DFT results

compound & symmetry & system & functional & remark & electron affinity [eV] \\
\hline
Zn$_3$S$_2$Te (10$\bar{1}$0) surface & P6$_3$mc & 10.3 Å thin film & vdW-DF-cx & - & 3.89 \\
KGeNO (100) surface & Pca2$_1$ & 5.7 Å thin film & r2SCAN+rVV10 & - & 1.77 \\
HfSeTe & Pm & 2D form, 1-layer-thick film & HSE12s & doubtful & 4.82 \\
FrZnI$_3$ (010) surface & Cmc2$_1$ & 14.7 Å thin film & PBEsol & - & 2.85 \\
KHoS$_2$ (11$\bar{2}$0) surface & R$\bar{3}$m & 8.0 Å thin film & PBEsol & not the ground state & 4.05 \\
RbBeI$_3$ (001) surface & C2/m & 18.0 Å thin film & MS1 & - & 1.18 \\
cadmium germanium nitride (CdGeN$_2$) & - & (010) slab, about 14 Å thick, orientation given in the ordered crystal's axes, with mercury in place of the outermost cadmium & r²SCAN & - & 4.76 \\
KCaBrI2 & P21/m & (010) surface, 6.9 Å film & LDA & - & 2.36 \\
Ag$_5$Te$_2$Se (110) surface & C2/c & 8.7 Å thin film & r2SCAN+D3(BJ)-ATM & - & 5.30 \\
Li$_2$CeN$_2$ (10$\bar{1}$1) surface & P$\bar{3}$m1 & 10.7 Å thin film & PBEsol & - & 1.96 \\
stannite Cu$_2$HgGeTe$_4$ (100) surface & I$\bar{4}$2m & 12.3 Å thin film & PBEsol & - & 4.63 \\
LiBa$_2$AgP$_2$ (11$\bar{2}$0) surface & P$\bar{6}$m2 & 4.4 Å thin film & PBEsol & - & 1.89 \\
CaBiO2I & I4mm & (100) surface, 9.9 Å film & LDA & - & 4.08 \\
BeCu$_2$I$_4$ (101) surface & I$\bar{4}$2m & 15.8 Å thin film & HISS+SOC & - & 2.23 \\
Al$_3$AsSb$_2$ (100) surface & I$\bar{4}$m2 & 4.3 Å thin film & PBEsol & - & 3.81 \\
SrZnOTe (100) surface & Cmc2$_1$ & 8.5 Å thin film & r²SCAN & - & 2.35 \\
FrAsH (010) surface & C2/m & 11.5 Å thin film & PBEsol & - & 1.94 \\
Tl2HfSe3 & P21/m & sheet, 1 layer & rVV10 & - & 3.27 \\
CoFCl & - & neutral vacant chlorine site (VCl) in a sheet, 36-atom host supercell & PBEsol & - & 5.39 \\
BeAg2SnS4 & I-4 & (100) surface, 5.6 Å film & PBEsol & - & 3.74 \\
Tl2HSBr & P21/m & (100) surface, 18.0 Å film & PBEsol & - & 3.14 \\
Zn$_3$SeTe$_2$ (10$\bar{1}$0) surface & P6$_3$mc & 3.6 Å thin film & HSE12 & - & 2.93 \\
Al$_6$TeSe$_5$ & - & 2D form & PBEsol & - & 3.24 \\
NaLiBe$_2$P$_2$ (11$\bar{2}$0) surface & P$\bar{3}$m1 & 5.5 Å thin film & PBEsol & - & 3.40 \\